low-cristobalite SiO$_{2}$(101) (single-silanol coverage: 4.9 nm⁻²), band of the rock of CH3 bonded to C (the higher in wavenumber of 2 such; one mode per cell) at the reacting site after the step O-H* + Hf(MeCp)2Me(OMe) → O-Hf(MeCp)Me(OMe)* + MeCpH, 1.6 nm² cell
functional: r²SCAN+rVV10
remark: such values missed their lab check in r2SCAN+rVV10; the product may have lower forms
harmonic wavenumber: 1046 cm-1
harmonic wavenumber with D in place of H: 862 cm-1